When Hf2Nb4B3C2 (C2) is calculated with PET-OMat-S (machine-learned potential), the formation energy is -0.62 eV/atom.

When CdMg3Zn2Se6 (P3m1) is calculated with SevenNet-0 (machine-learned potential), the formation energy is -0.96 eV/atom.

We ran LDA on Hf2AsO2Cl (P21) (remark: doubtful: it includes the strain energy of another functional's geometry) and found that its formation energy is -2.52 eV/atom.

When Li2TaNbO6 (R3) is calculated with WC, the formation energy is -2.85 eV/atom.